DFT results

[GGA-PBEsol] LaAu2(10-11) surface (No. 191), 10.8 Å film: electron work function = 3.28 eV